Computed values

Within DD-RSH-CAM, aluminum-site cerium (CeAl) in α-AlF₃ (remark: this charge state isn't settled) is found to have a distance between Ce and its nearest neighbor F in the +1 charge state of 2.09 Å, a displacement of Ce from the lattice site in charge state +1 of 0.00 Å, a distance between Ce and its nearest neighbor F in the 0 charge state of 2.20 Å, a displacement of Ce from the lattice site in charge state 0 of 0.00 Å, a distance between Ce and its nearest neighbor F in the -1 charge state of 2.24 Å and a displacement of Ce from the lattice site in charge state -1 of 0.33 Å.